{"compound": "hexagonal Ru", "space_group": "P63/mmc", "system": "shear plane (10-11), shear direction [-12-10], remaining stresses zero", "method": "r2SCAN", "remark": "past the first instability in r2SCAN", "min. phonon freq. (14% shear strain, small-supercell q-points, excl. Γ acoustic modes, imaginary if < 0) [THz]": -2.27, "min. phonon freq. (17.5% shear strain, small-supercell q-points, excl. Γ acoustic modes, imaginary if < 0) [THz]": -3.61}
{"compound": "isolated Ag adatom at the A-type step (square microfacet) of Os(0001)", "method": "transition-state theory on RPBE with r2SCAN+rVV10's prefactor", "remark": "the same calculation in r2SCAN+rVV10 missed its lab check on barriers; only a scale, as the barrier is under 3 kT", "terrace site-to-site jump frequency per path at 100 °C [s⁻¹]": 8.7e+10, "terrace site-to-site jump frequency per path at 250 °C [s⁻¹]": 1.8e+11, "terrace site-to-site jump frequency per path at 400 °C [s⁻¹]": 2.8e+11}
{"compound": "hydroxylated hexagonal La2O3(0001), with 10.0 OH per nm²", "system": "surface O atom (bonded to H and 2 La; accepting an H bond from O; level with the adsorbate-free surface's top heavy atom) beside the adsorbed product of the step O-H* + O-AlEt2* → (O)2AlEt* + C2H6 (earlier: AlEt3 monomer binds at O-H and loses Et as C2H6), coverage 0.83 per nm²", "method": "r2SCAN ΔSCF on r2SCAN+rVV10 geometries", "remark": "its lab check passed, but had no case like this; one of several forms of this termination; the surface is metastable, as it has a lower form; the product may have lower forms; a little less sure, as it converged slowly", "O 1s BE (vs. E_vac of the adsorbate-free surface, one-point calibration to experiment) [eV]": 534.26}
{"compound": "hydroxylated m-HfO2(-111) with 2.3 terminal OH, 2.3 bridging OH and 2.3 H2O per nm²", "system": "C atom (in C5HF6O2; bonded to O and 2 C; one of 2 alike) of reacted hexafluoroacetylacetone (enol) (split into C5HF6O2 (on Hf) and H (on O)), surface concentration Γ = 0.76 nm⁻²", "method": "r2SCAN on r2SCAN+rVV10 geometries", "remark": "other products may be lower", "Bader atomic charge q(C) in the electronic ground state [e]": 0.89, "spread of initial-state C 1s binding-energy shifts over like sites (maximum minus minimum) [eV]": 0.14}
{"compound": "gas-phase protolysis Rh(hfac)(CO)2 + (CH3)3CNH2 → Rh((CH3)3CNH)(CO)2 + Hhfac", "system": "Hhfac: hexafluoroacetylacetone (enol), hfac: hexafluoroacetylacetonate", "method": "r2SCAN-D4//ωB97X-D3(BJ)", "remark": "the same calculation in ωB97M-V missed its lab check on transition metals' reaction enthalpies", "ΔH of reaction at 298 K [kJ mol⁻¹]": 141.7}
{"compound": "the reaction Sc(CH3C(O)CHC(CH2)O)(acac)* → Sc(acac)* + CH3C(O)CHC(CH2)O* on Sc/Si-terminated ScSi(010) (axes c < a < b)", "system": "acac: acetylacetonate", "method": "optB88-vdW//rev-vdW-DF2", "remark": "this method puts whole depositions too far uphill", "reaction energy relative to isolated adsorbed species, without coadsorbate interactions [eV]": 1.82}
{"compound": "an O vacancy holding one H in amorphous In-Ga-Sn oxide (In:Ga:Sn = 1:1:1)", "system": "mean over sites", "method": "HSE06", "remark": "a learned potential made the glass; not checked against measurements; the RPA puts such levels lower in energy; some of its traps are shallow in r2SCAN, and may ionise in a larger cell; at some sites another trap is over 1 eV lower", "(+/−) charge transition level below the CBM [eV]": -0.74, "energy separation E_C − E_T for the +1/-1 transition, each charge state having made any downhill hop [eV]": -0.88}
{"compound": "wurtzite AlN", "space_group": "P63mc", "system": "C on N's site next to Ge on Al's site, charge -1, spin 1/2, about Cs symmetry, nucleus: N with 3 Al at 1.86 to 1.87 Å and 1 Ge at 2.05 Å, 2.05 Å from the atom with the most spin", "method": "HSE06", "remark": "this charge is never the stable one", "¹⁴N Fermi contact hyperfine constant [MHz]": 64.4, "nitrogen-14 anisotropic hyperfine parameter (A∥ − a)/2 [MHz]": 5.30, "¹⁴N NQCC [MHz]": 1.18, "EFG asymmetry (V_xx − V_yy)/V_zz": 0.44, "spin-up minus spin-down electron count in the atom's Voronoi cell [electrons]": 0.126, "spin-up minus spin-down s occupation in the atom's PAW sphere [electrons]": 0.021}
{"compound": "the transition state of the gas-phase oxidative addition Ru(CO)4 + H2S → RuH(SH)(CO)4", "system": "singlet path", "method": "ωB97X-D3(BJ)", "imag. freq. (abs. value) [cm^-1]": 598, "Hirshfeld charge of the first reactant fragment [e]": 0.08}
{"compound": "InN(000-1) surface with hydrogen adatoms", "system": "reaction AlCH3(g) + H* → AlH(CH3)* (insertion in a surface bond) at a surface N atom, θ_H = 0.75 ML, cell area 1.30 nm²", "method": "r2SCAN+rVV10", "Bader charge of reacting N (TS) [e]": -1.49, "Bader charge of reacting H (TS) [e]": -0.32, "Bader charge of reacting Al (TS) [e]": 2.32}
{"compound": "clean Ta(110)", "system": "C atom (in C4H12NSi; bonded to 3 H and Si) of reacted SiMe2(NMe2)2 (split into C4H12NSi (on Ta), C2H5N (on Ta) and H (on Ta)), surface concentration Γ = 0.81 nm⁻²", "method": "PBEsol ΔSCF on r2SCAN+rVV10 geometries", "remark": "its lab check passed, but had no case like this; other products may be lower", "E_B(C 1s) (E_F = 0, calibrated to one experimental line) [eV]": 284.22}
{"compound": "fluorinated monoclinic ZrO2(-111), with 18.0 F per nm²", "system": "etch step *ZrF4 + HCl(g) → *ZrF4-Cl + H (on 1 O), where Cl is shared with Zr (HCl splitting its H-Cl bond), at a site with one Zr that starts bonded to O at 1.97, O at 1.99, O at 2.24, F at 2.02, F at 2.07, F at 2.16 and F at 2.36 Å, 1.33 nm² cell", "method": "r2SCAN+rVV10", "remark": "the saddle may be that of another motion; the surface is metastable, as it has a lower form; charges from the smooth valence density", "transition-state Bader charge summed over all atoms of the incoming gas [e]": 0.14}
{"compound": "reactant complex of the gas-phase protolysis WH2Cp2 + CH3CH(CH3)OH → WH(CH3CH(CH3)O)Cp2 + H2", "system": "spin singlet", "method": "PW6B95-D3(BJ)//ωB97X-D3(BJ)", "remark": "not checked against measurements", "relative enthalpy at 298 K (vs. separated reactants) [kJ mol⁻¹]": -30.8}
{"compound": "Al2O3 on (001)-oriented Si", "system": "Si dangling bond (backed by two Si and one O) with added F (charge 0; 0.2 Å into the Si from the interface; nearest its centre are F at 0.8 Å, Si at 0.8 Å and O at 2.0 Å) in a stack", "method": "PBEsol on HSE06 geometries", "remark": "atoms' shifts narrowly missed their lab check; one small model of the interface", "defect-induced initial-state Si 2p core-level shift for one atom 3.9 Å from the defect center [eV]": 0.01, "defect-induced initial-state Al 2p core-level shift for one atom 3.9 Å from the defect center [eV]": 0.07, "mean initial-state Si 2p core-electron binding energy shift (ΔCEBE) induced by the defect on 2 atoms lying 4.1 Å from its centre [eV]": 0.01, "defect-induced initial-state Si 2p core-level shift for one atom 4.2 Å from the defect center [eV]": 0.05}
{"compound": "a Ge vacancy near the interface of SiO2 on Ge(001)", "system": "0.8 Å into the Ge from interface 1, at a site bonded to 2 Ge + 2 O", "method": "HISS", "remark": "one site in one model; one charge is only metastable; includes a wider rearrangement of the stack; not converged with the cell's size; the same calculation in HSE06 missed its lab check", "Fermi energy relative to the Ge VBM at which charge states +1 and 0 are equally stable [eV]": -0.10}
{"compound": "ordered Hf0.5Zr0.5O2", "space_group": "Pc", "system": "complex of a substitutional nitrogen impurity at the oxygen site and a substitutional nitrogen impurity at the oxygen site, polar orthorhombic phase, Hf and Zr in alternate (001) planes, charge +1, spin 1/2, on the O site with 1 Hf and 2 Zr at a mean 2.11 Å and the O site with 1 Hf and 2 Zr at a mean 2.11 Å, about C1 symmetry, nucleus: Hf with 6 O at 2.04 to 2.25 Å and 1 N at 2.34 Å, 3.18 Å from the atom with the most spin", "method": "r2SCAN on HSE06 geometries", "remark": "the isotropic part lacks core polarization", "isotropic hyperfine coupling constant of ¹⁷⁷Hf [MHz]": 80.0, "dipolar ¹⁷⁷Hf hyperfine coupling constant T (A∥ = a_iso + 2T) [MHz]": 5.29}
{"compound": "atomic O adsorbed on Ru/Si-terminated CsCl-type RuSi(110) precovered with 12.3 Si per nm²", "system": "0.97 nm² of surface per periodic cell", "method": "RPBE//rev-vdW-DF2", "remark": "the same calculation in rev-vdW-DF2 missed its lab check on clean surfaces", "formation energy relative to H2O(g) and H2(g) [eV]": -1.44, "E_ads − E_ads(clean surface), positive if weaker [eV]": -1.70}
{"compound": "dissociation of adsorbed RuH2(PF3)4 into adsorbed RuH(PF3)4 and H on the Al/Ru-terminated RuAl(110) surface", "method": "r2SCAN+rVV10//rev-vdW-DF2", "remark": "the same calculation in rev-vdW-DF2 missed its lab check; an earlier saddle may be higher; the slab's lower magnetic state isn't used; further bonds break past the saddle; the top lies below the separated reactants or products", "transition-state energy relative to the gas-phase reactant [eV]": -1.55}
{"compound": "reaction Ni(CH2CHCH2)(Cp)* → Ni(cyclo[CCHCHCHCH])(CH2CHCH2)* + H* on Ni-terminated δ-Ni2Si(100) (axes b < a < c) precovered with 5.7 CH3 per nm²", "system": "1.05 nm² of surface per periodic cell", "method": "harmonic transition-state theory on rev-vdW-DF2", "remark": "this method missed its lab check on clean surfaces' barriers; the layer rearranges into a higher form than its reference, and a lower one may exist; the barrier may be too low, as DFT didn't follow the whole path; may be too fast, as any rise to the separated fragments isn't counted", "log10(k_f/s⁻¹) at 200 °C": 7.6, "log10(k_f/s⁻¹) at 300 °C": 8.4, "log10(k_f/s⁻¹) at 400 °C": 9.0}
{"compound": "GaAl7N8", "space_group": "Cm", "system": "interstitial Cr, an ordered alloy", "method": "r2SCAN with HSE06 band edges", "remark": "a lower state may be missing; a charge may not be stable", "lowest charge state that is stable [e]": -2}
{"compound": "alpha-cristobalite SiO2 (101) surface carrying 4.9 × 10¹⁴ single silanols/cm²", "system": "band of the Si-O stretch of OH bonded to Si (mixed with the bend of OH bonded to Si; motion of the slab's own bonds; 5 modes per cell) at the reacting site before the step O-H* + Si(nPr)Cl3 → O-Si(nPr)Cl2* + HCl, cell covering 1.6 square nanometres", "method": "PBEsol", "remark": "not checked against measurements", "integrated IR absorption intensity per cell, polarised along the surface normal [km/mol]": 300}
{"compound": "amorphous In-Ga-Zn oxide (In:Ga:Zn = 2:3:1)", "system": "O atom (bonded to 2 Ga and 1 Zn; 3.87 Å from the defect) at an O vacancy with one H 4.2 Å away (charge -1; as H on metal; the missing O was bonded to 2 In and 2 Ga; the metals nearest to the vacant site are In at 1.6 Å, Zn at 1.8 Å, Ga at 1.9 Å, Ga at 3.1 Å and Ga at 3.6 Å)", "method": "r2SCAN", "remark": "not checked against measurements; a learned potential made the glass; it may ionize in a larger cell; metals trap two of the electrons, and in HSE06 such forms are almost never as stable as charge +1; without the cell's charged background, about 0.2 eV higher per unit of positive charge; with the core hole its sign may differ", "O 1s binding energy shift in the initial-state approximation, relative to the O mean in the pristine film [eV]": 0.35, "change in the atom's initial-state O 1s binding energy on introducing the defect [eV]": 0.07}
{"compound": "amorphous mixed oxide of indium, gallium and zinc in the atomic proportions 2:1:3", "system": "In atom (bonded to 6 O; 2.50 Å from the defect) at interstitial H (charge -1; as a hydroxyl; nearest metals In at 2.5 Å, In at 2.5 Å, Zn at 2.9 Å, In at 2.9 Å and Zn at 3.0 Å)", "method": "LAK on r2SCAN geometries", "remark": "such values missed their lab check, which had only other elements; a learned potential made the glass; metals trap two of the electrons, and in HSE06 such forms are almost never as stable as charge +1; includes a lasting rearrangement of the glass", "C_Q(¹¹⁵In) [MHz]": 153}
{"compound": "the product complex of the gas-phase ligand exchange Ti(N(CH3)2)2Cl2 + AlCl3 → Ti(N(CH3)2)Cl3 + Al(N(CH3)2)Cl2", "system": "singlet", "method": "ωB97X-D3(BJ)", "entropy minus the summed entropies of the isolated reactants, all at 1 bar and 298 K [J/(mol K)]": -204.9, "Hirshfeld charge of the first reactant fragment [e]": 0.15}
{"compound": "amorphous In-Ga oxide (In:Ga = 2:1)", "system": "Ga atom (neighbours O at 1.87, 1.88 and 1.91 Å; H at 1.55 Å; nearest metal Ga at 3.17 Å; 1.56 Å from the defect) at an O vacancy holding one H (charge +1; as H on metal; the missing O was bonded to 2 In and 2 Ga; nearest metals Ga at 1.8 Å, Ga at 2.6 Å, In at 2.7 Å, Ga at 3.5 Å and Ga at 3.5 Å)", "method": "HSE06 ΔSCF on r2SCAN geometries", "remark": "not checked against measurements; a learned potential made the glass; includes a lasting rearrangement of the glass; without the cell's charged background, about 0.2 eV higher per unit of positive charge", "Ga 2p core-level binding energy shift relative to the Ga average in the defect-free film [eV]": 0.29}
{"compound": "amorphous mixed oxide of indium, gallium and zinc in the atomic proportions 2:1:1", "system": "O atom (bonded to 3 In and 1 Zn; 3.10 Å from the defect) at an O vacancy with one H 2.2 Å away (charge -1; as H on metal; the missing O was bonded to 1 In and 2 Ga; the metals nearest to the vacant site are Ga at 1.0 Å, Ga at 1.8 Å, In at 2.7 Å, In at 3.0 Å and Zn at 3.4 Å)", "method": "r2SCAN", "remark": "such values missed their lab check; a learned potential made the glass; metals trap two of the electrons, and in HSE06 such forms are almost never as stable as charge +1", "nuclear quadrupole coupling constant C_Q of ¹⁷O [MHz]": 1.36, "electric-field-gradient (EFG) asymmetry η": 0.89}
{"compound": "Re", "space_group": "P63/mmc", "system": "(10-11) surface, 16.8 Å slab, cut between atomic planes 1.75 Å apart, reconstructed in a cell of 5.24 × 5.51 Å at 105°, for the Re atom 2.05 Å below the outermost atom", "method": "r2SCAN", "remark": "in r2SCAN the structure is unstable, or nearly so, even before it's strained", "q_Bader [e]": 0.05, "shortest Re-Re interatomic distance [angstrom]": 2.638}
{"compound": "the aqueous equilibrium [Cr(NO3)(H2O)5]²⁺ ⇌ [Cr(NO3)(OH)(H2O)4]⁺ + H⁺", "system": "ligand, in any protonation state: nitrate", "method": "LC-ωPBE-D3(BJ)/SMD//B3LYP-D4 with no outer waters and a literature proton hydration energy", "remark": "the same calculation in ωB97M-V/SMD missed its lab check; the method's mean absolute error on like measurements is 4.1 log units; a structure keeps a stray imaginary mode", "−log₁₀ K_a (T = 25 °C)": -0.8}
{"compound": "clean Mo(110)", "system": "band of the C-H stretch of CH2 bonded to two Mo and O (the lower in wavenumber of 2 such; one mode per cell) at the reacting site after the step OMe* → H2C=O* + H* (earlier: OMe is adsorbed alone), cell covering 1.1 square nanometres", "method": "rev-vdW-DF2", "remark": "the product may have lower forms", "d_avg of the bonds involved in the stretching mode [angstrom]": 1.154}
{"compound": "AlH3(N(CH3)3) adsorbed on Al/Ir-terminated IrAl(110) precovered with 3.9 Al per nm²", "system": "1.02 nm² cell", "method": "optB88-vdW//rev-vdW-DF2", "remark": "the same calculation in rev-vdW-DF2 missed its lab check on clean surfaces; the surface itself rearranges", "adsorption energy ΔE_ads (exothermic negative) [eV]": -1.96}
{"compound": "SiH3 adsorbed on Co/Si-terminated CoSi(100) precovered with 0.6 iPr-dad per nm²", "system": "1.56 nm² cell, iPr-dad: 1,4-diisopropyl-1,4-diazabutadiene", "method": "rev-vdW-DF2", "remark": "this method missed its lab check on clean surfaces", "formation energy relative to SiH4(g) and H2(g) [eV]": -1.39}
{"compound": "GaN", "system": "complex of a substitutional zinc impurity at the gallium site and a substitutional indium impurity at the gallium site, charge -1, atom: N with 2 Ga at 1.89 Å, 1 Zn at 2.00 Å and 1 In at 2.08 Å, 2.0 Å from the defect", "method": "r2SCAN", "ground-state q_Bader(N) [e]": -1.59, "defect-induced change in the Bader charge on nitrogen [e]": 0.02}